Calculated properties

crystal & space group & system & functional & remark & highest zone-center phonon frequency [cm-1] \\
\hline
BeGeAs$_{2}$ & R3m & - & PET-MAD-S 1.6 (machine-learned potential) & without LO-TO splitting & 525 \\
Y$_{2}$ScInN$_{4}$ & I4/mmm & - & PET-OMAD-S+D3(BJ) (machine-learned potential) & without LO-TO splitting & 543 \\
AgBiO$_{2}$ & P4mm & on the lattice of AuBiO2 & MACE-MPA-0 (machine-learned potential) & doubtful: it relaxed to a cell whose proportions differ from the given one's by over 8%; without LO-TO splitting & 361 \\
Ga2Al2Se3S & P3m1 & - & PBE+D3(BJ) & without LO-TO splitting & 468 \\
InTaC2 & P63mc & - & DFT-PBEsol & without LO-TO splitting & 854 \\
ordered Zr$_{0.5}$Ti$_{0.5}$N & P4/mmm & -2.4% biaxial strain in the (001) plane & WC & without LO-TO splitting & 649 \\
CdHgTe2 & P-4m2 & - & DFT-PBE & without LO-TO splitting & 143 \\
HfO$_{2}$ & - & 2D form & PET-OMAD-S (machine-learned potential) & without LO-TO splitting & 548 \\
NaFeN & P63mc & - & DFT-PBE & without LO-TO splitting & 669 \\
AgIn & P-6m2 & +2.25% uniaxial strain along [11-20], other dimensions held & DFT (r2SCAN) & without LO-TO splitting & 142 \\
KLiTa2O6 & R32 & - & DFT (r2SCAN) & without LO-TO splitting & 943 \\
Ba$_{2}$LaNbO$_{6}$ & Fm-3m & - & PET-OMat-S (machine-learned potential) & without LO-TO splitting & 768 \\
cubic NaTaO3 & Pm-3m & +3% biaxial strain in the (001) plane, other dimensions held & SevenNet-0 (machine-learned potential) & without LO-TO splitting & 513 \\
MoSe2 & - & sheet & Stillinger-Weber (force field) & without LO-TO splitting & 403 \\
ordered Mo$_{0.5}$W$_{0.5}$Co$_{2}$ & F-43m & - & EAM (force field) & without LO-TO splitting & 431 \\
LT-TiPtGe & - & +1% biaxial strain in the (111) plane, other dimensions held & DFT-PBE & without LO-TO splitting & 230 \\